1. indium zinc oxide (amorphous, 2 In per 1 Zn), O atom (bonded to 3 In and 1 Zn; 2.62 Å from the defect) at interstitial H (charge -1; as H on metal; nearest metals Zn at 1.7 Å, In at 2.0 Å, Zn at 2.7 Å, In at 2.8 Å and In at 3.2 Å): HSE06 on r2SCAN geometries (remark: such values missed their lab check; a learned potential made the glass; usually not the lowest form at this charge) ¹⁷O QCC (C_Q) 0.62 MHz
2. gaseous Hf(SiMe3)(OMe)3, name: trimethoxo(trimethylsilyl)hafnium: B2GP-PLYP-D3(BJ)//ωB97X-D3(BJ) (remark: not checked against measurements; the ion is at best metastable) vertical electron detachment energy of the anion 0.60 eV
3. polar orthorhombic (Pca21) Hf0.5Zr0.5O2 with Yb on 12.5% of the cation sites and compensating vacancies on 3.12% of the O sites, stress-free, one quasi-random Hf14Zr14Yb4O62 cell, lowest unconstrained path found for polarization reversal in 32 formula units: r2SCAN+rVV10 (remark: not checked against measurements) ΔEsw (switching barrier) 38.0 meV per formula unit
4. pristine W(110), Cl atom (in Cl2Si; bonded to Si) of reacted Si2Cl6 (split into ClSi (on W), Cl2Si (on W) and 3 × Cl (on W)), surface concentration Γ = 0.88 nm⁻²: RPBE ΔSCF on r2SCAN+rVV10 geometries (remark: its lab check passed, but had no case like this; other products may be lower) Cl 2p3/2 binding energy (referenced to the Fermi level, calibrated to one measured line) 198.89 eV
5. CaNi12B6 (space group R-3m), r2SCAN structure: HSE06 + Boltzmann transport with a constant mean free path (remark: not checked against measurements) transverse orbital magnetoresistance ratio averaged over three axes for field times mean free path of 100 T nm 2.5 %, transverse orbital magnetoresistance ratio averaged over three axes for field times mean free path of 1000 T nm 50 %, orbital contribution to the longitudinal magnetoresistance at Bλ = 100 T nm, averaged over x, y and z 1.3 %, orbital contribution to the longitudinal magnetoresistance at Bλ = 1000 T nm, averaged over x, y and z 24 %
6. α-cristobalite SiO2(101) with 4.9 single silanols per nm², Nb atom (bonded to 5 F, and to O of the surface) of intact adsorbed NbF5, coverage 0.61 per nm²: r2SCAN on r2SCAN+rVV10 geometries ground-state partial charge on Nb from Bader analysis 3.07 e
7. CH₃NCH on Ru/Si-terminated RuSi(110) (CsCl prototype): RPBE//rev-vdW-DF2 (remark: the same calculation in rev-vdW-DF2 missed its lab check) formation energy relative to CH₄(g), NH₃(g) and H₂(g) 3.17 eV
8. θ-TaN(0001), with a full layer of NH in the places of the next N, butanethiol adsorbed, 0.89 nm² supercell: r2SCAN+rVV10 (remark: not checked against measurements; a structure isn't fully relaxed) adsorption energy of the intact molecule, negative when bound -0.63 eV